Calculated properties

With DFT-r2SCAN, we obtain for NbRhZn in P63/mmc an unscreened plasma frequency of 5.72 eV, a square root of the mean-square Fermi velocity of 4.88 ×10⁵ m/s, a ρ_0 × λ of 8.12 ×10⁻¹⁶ Ω m², a smallest intraband plasma frequency of 5.21 eV, a largest principal plasma frequency of 6.62 eV and a resistivity–mean free path product along the best axis of 6.75 ×10⁻¹⁶ Ω m².
With DFT-r2SCAN, we obtain for YPt2Zn3 in Immm an unscreened plasma frequency of 4.02 eV, a square root of the mean-square Fermi velocity of 5.72 ×10⁵ m/s, a ρ_0 × λ of 18.6 ×10⁻¹⁶ Ω m², a smallest intraband plasma frequency of 3.24 eV, a largest principal plasma frequency of 5.02 eV and a resistivity–mean free path product along the best axis of 12.0 ×10⁻¹⁶ Ω m².
Calculations on La2Pd3Ga5 in Ibam with DFT-r2SCAN yield an unscreened plasma frequency of 2.77 eV, a square root of the mean-square Fermi velocity of 3.15 ×10⁵ m/s, a ρ_0 × λ of 22.7 ×10⁻¹⁶ Ω m², a smallest intraband plasma frequency of 2.36 eV, a largest principal plasma frequency of 3.34 eV and a resistivity–mean free path product along the best axis of 15.7 ×10⁻¹⁶ Ω m².
Calculations on CoRhPd in Cmcm with DFT-r2SCAN yield an unscreened plasma frequency of 5.39 eV, a square root of the mean-square Fermi velocity of 4.70 ×10⁵ m/s, a ρ_0 × λ of 9.58 ×10⁻¹⁶ Ω m², a smallest intraband plasma frequency of 4.58 eV, a largest principal plasma frequency of 6.37 eV and a resistivity–mean free path product along the best axis of 6.72 ×10⁻¹⁶ Ω m².